Computed values

We ran ωB97M-V//ωB97X-D3(BJ) on gaseous Sb(CF3)2 (name: bis(trifluoromethyl)antimony) and found that its Sb 5p character of the orbital vacated on vertical ionization is 92 % and its r_rms of the orbital vacated on vertical ionisation is 1.6 Å. We ran r2SCAN ΔSCF on r2SCAN+rVV10 geometries on a surface Si atom (bonded to H and Ge, and to 2 O of the adsorbate; 0.9 Å above the adsorbate-free surface's top heavy atom) beside reacted RuO4 (split into O3Ru (on Ge and Si) and O (on Si)) on Si0.5Ge0.5(100)-(2×1):H with one H per dimer atom (at a coverage of 0.82/nm²) (remark: its lab check passed, but had no case like this; one random arrangement of the alloy; other products may be lower) and found that its EB(Si 2p3/2) (adsorbate-free surface E_vac = 0, calibrated to one experimental line) is 105.57 eV, its ΔEB(Si 2p3/2) relative to the substrate line is 1.61 eV, its initial-state contribution to the Si 2p3/2 core-level shift relative to the substrate peak is 0.48 eV and its final-state (screening) contribution to the Si 2p3/2 binding energy shift from the substrate line is 1.13 eV. We ran r²SCAN on Tl [P6_3/mmc] (at the r2SCAN equilibrium geometry) and found that its Sharvin conductance per unit area through the (0001) plane is 0.791 ×10¹⁵ S/m², its Sharvin conductance per unit area through the (10-10) plane is 0.603 ×10¹⁵ S/m², its Sharvin conductance per unit area through the (11-20) plane is 0.571 ×10¹⁵ S/m² and its Sharvin conductance per unit area through the (10-11) plane is 0.657 ×10¹⁵ S/m². When subsurface interstitial F under the stepped Mo(321) surface (the most weakly bound atom of an adsorbed layer of 5.4 F atoms/nm² (3 per cell), with the others left on the surface, most stable site 2.15 to 4.3 Å deep) is calculated with BEEF-vdW on rescaled rev-vdW-DF2 geometries (remark: the same calculation in rev-vdW-DF2 missed its lab check on pure metals), the energy relative to the F adatom is 5.91 eV. When the gas-phase DI process e⁻ + GeF2(OH)2 → 2e⁻ + GeF2(OH)⁺ + OH is calculated with PBE0-D3(BJ)//ωB97X-D3(BJ) (remark: not checked against measurements), the thermodynamic energy threshold E_thr at 0 K is 13.52 eV. We ran ωB97M-V//r2SCAN+rVV10 on the etch step CH3F(g) → CH3 (on 1 O) + F (on 1 Hf) (CH3F breaking its C-F bond) on bare monoclinic HfO2(-111) (1.31 nm² cell) (remark: not checked against measurements) and found that its adsorption energy before reaction (negative if bound) is -0.80 eV and its reaction energy from the separated reactants to the product is -2.11 eV. When a nearest-neighbor C_O–N_O pair in beta-Ga2O3 [C2/m] (charge 0, spin 1/2, on the O site with 3 Ga at a mean 1.87 Å and the O site with 3 Ga at a mean 1.87 Å, about Cs symmetry, nucleus: C with 1 N at 1.43 Å and 3 Ga at 2.01 to 2.06 Å, part of the defect and with the most spin) is calculated with PBEsol on HSE06 geometries (remark: this charge is never the stable one), the isotropic HFCC for ¹³C is 34.5 MHz, the ¹³C anisotropic hyperfine parameter b (A∥ = a + 2b) is 42.6 MHz and the ∫(ρ↑ − ρ↓) dV over the atom's Voronoi cell is 0.443 electrons. We ran r²SCAN on heavily doped Ge (Fd-3m) with Si substituting for 0.463% of the host atoms (2.0×10²⁰ cm⁻³) (ordered doping, neutral -43m-symmetry centers, lattice parameters constrained to those of the undoped r2SCAN crystal) (remark: not checked against measurements) and found that its mean NN distance dNN of Si is 2.416 Å, its displacement of the Si atom from its ideal lattice site is 0.00 Å and its average first-shell distance around the replaced atom in the undoped lattice is 2.458 Å. When RuH(PF3)* → RuH* + PF3* on Al-terminated RuAl(100) is calculated with rev-vdW-DF2 (remark: this method puts whole depositions too far uphill; an adsorbate has partly split), the ΔEr (each adsorbed species calculated separately) is 0.32 eV. When H_i point defect near the interface of a-HfO2 on a-InGaZn4O7 (d = 1.1 Å from interface 1 into a-InGaZn4O7, bonding: 1 O (q = +1), 1 Hf + 1 Zn (q = -1)) is calculated with HSE06 (remark: one site in one model; one charge is only metastable; the glass itself may hold the carrier; this method missed its lab check; includes rebonding), the mass-weighted displacement ΔQ between charge states +1 and -1 is 13.1 amu^½ Å. When the reaction O-H* + Hf(OiPr)4 → O-Hf(OiPr)3* + iPrOH (Hf(OiPr)4 = tetraisopropoxohafnium) on amorphous WO3 with 4.1 OH per nm² (a model of tungsten's native oxide) (1.46 nm² cell) is calculated with r2SCAN+rVV10 (remark: one patch of a glass that a learned potential made; other bonds change too), the final-state (FS) bond length of the new Hf–O bond is 2.25 Å. When the gas-phase reaction HfI4 + Si(OH)(OSiH3)3 → Hf(OSi(OSiH3)3)I3 + HI (second reactant: a molecular model of a lone silanol; surface modeled: silica) is calculated with ωB97M-V//ωB97X-D3(BJ) (remark: not checked against measurements), the enthalpy of reaction at 298 K is -42.5 kJ/mol, the Gibbs free energy of reaction at 100 °C and 1 bar is -26.1 kJ/mol, the Gibbs free energy of reaction at 200 °C and 1 bar is -21.7 kJ/mol, the Gibbs free energy of reaction at 300 °C and 1 bar is -17.4 kJ/mol and the Gibbs free energy of reaction at 400 °C and 1 bar is -13.1 kJ/mol. When an isolated B⁰–Hf⁰ atom pair (lowest electronic state found, relative to the separated-atom limit) is calculated with scalar-relativistic r2SCAN (remark: not checked against measurements), the interatomic potential energy U(r) at r = 0.15 Å is 10615.3 eV, the interatomic potential energy U(r) at r = 0.2 Å is 5845.0 eV, the interatomic potential energy U(r) at r = 0.25 Å is 3540.7 eV, the interatomic potential energy U(r) at r = 0.3 Å is 2303.0 eV, the interatomic potential energy U(r) at r = 0.35 Å is 1561.6 eV and the interatomic potential energy U(r) at r = 0.4 Å is 1085.2 eV. We ran HSE06 ΔSCF on an O atom (bonded to 2 Si at 1.61 Å with an angle of 145°; 3.5 Å from the defect's centre; 5.0 Å into the amorphous SiO2 from the interface) at an O vacancy (charge 0; 3.4 Å into the amorphous SiO2 from the interface) in a stack of SiO2 on (110) silicon (remark: atoms' shifts narrowly missed their lab check; one small model of the interface) and found that its O 1s BE shift (reference: mean peak position inside the amorphous SiO2, defect absent) is -0.19 eV. When the dissociation of Al(N(CH3)2)3Br* into Al(N(CH3)2)3* and Br* on Al-terminated γ-TiAl(110) is calculated with harmonic transition-state theory on rev-vdW-DF2 (remark: this method missed its lab check on barriers), the 200 °C forward rate constant, log10(k/s⁻¹) is 4.3, the 300 °C forward rate constant, log10(k/s⁻¹) is 6.0, the 400 °C forward rate constant, log10(k/s⁻¹) is 7.1 and the log10 of the reverse rate constant in s⁻¹ at 300 °C, per site at unit coverages is 4.2. When the (101) surface of TiSi [Pnma] (outer planes as cut: Si/Si/TiSi/Ti at depths of 0.0/0.8/1.2/2.2 Å, axes: 6.5 × 3.6 × 5.0 Å) is calculated with rev-vdW-DF2 (remark: not checked against measurements), the surface formation energy (at mid-range chemical potentials) is 2.3 J/m2, the surface formation energy (Si-poor limit) is 2.4 J/m2 and the surface formation energy (Si-rich limit) is 2.1 J/m2.